[r2SCAN] FrAg₃S₂ [#164], Se on the S site (Se_S), 1 in 12: computed largest gap near EF = 2.369 eV, computed highest occupied to lowest unoccupied eigenvalue gap = 2.369 eV
[LDA] AgIn₂Te₃I [#1]: computed largest gap near EF = 0.333 eV, computed highest occupied to lowest unoccupied eigenvalue gap = 0.333 eV
[HSE06] Sr₃CoC₃N₃ [#176]: computed largest gap near EF = 1.737 eV, computed highest occupied to lowest unoccupied eigenvalue gap = 1.737 eV
[HLE17] GaAl2PAs2 [P3m1], Cd substituting for Ga (next to 1 As and 3 P), 1 in 8: computed largest gap near EF = 1.565 eV, computed highest occupied to lowest unoccupied eigenvalue gap = 0.000 eV